DFT results

NiPdCo (P3m1, trigonal), neutral point defect v(Ni), 27 atoms per supercell
functional: DFT-PBEsol
mean outward shift of the defect site's first shell of neighbours: -0.011 Å
largest shift of a host atom: 0.044 Å

alpha-Co (P6₃/mmc, hexagonal), (101̄0) face, 12.8-Å-thick slab
functional: RPBE
magnetic moment: 1.63 μB/atom

Au₂Na (Fd3̄m, cubic), point defect Ga(Au), 1/16 substitution
functional: DFT-PBE
substitution energy: -0.09 eV

BiCuSeO (P4/nmm), neutral Bi-on-Cu antisite, 32-atom cell
functional: DFT-r2SCAN
mean outward shift of the defect site's first shell of neighbours: 0.220 Å
largest shift of a host atom: 0.316 Å

PbGeCSi (P3m1, trigonal), (112̄0) face, 3.8-Å-thick slab
functional: PET-OMat-S (machine-learned potential)
surface energy: 0.63 J/m2

Sb2S3 (R-3m), sheet, 2 layers
functional: PBE+D3(BJ)
mean distance to the nearest neighbour: 2.704 Å
height between the outermost atoms: 15.58 Å
mean spacing of the layers: 9.090 Å

B20 RuGe (P2₁3, cubic)
functional: PET-OMAD-S (machine-learned potential)
volume: 14.0 Å³/atom

ZnSiO3 (C2/m), (100) surface, 10.0 Å film
functional: DFT-PBE
ionization potential: 6.48 eV